{"compound": "cubic niobium", "space_group": "Im-3m", "system": "substitutional V on the Nb site at the maximum of the generalized stacking fault energy (GSFE) curve for 1/2[1-11] slip on the (110) plane", "method": "DFT (r2SCAN)", "magnetic moment of V at the site nearest the fault plane [Bohr magnetons]": 1.30, "magnetic moment of the vanadium atom at a site remote from the fault plane [Bohr magnetons]": 1.56}
{"compound": "interstitial V in amorphous Ti37Al27C36", "system": "seeded in the largest open-volume sites and relaxed, site-averaged", "method": "DFT (r2SCAN)", "remark": "a learned potential made the glass", "m_V at the local minimum [Bohr magnetons]": 0.7, "shortest V–X distance (X = any atom), relaxed geometry [angstrom]": 2.04}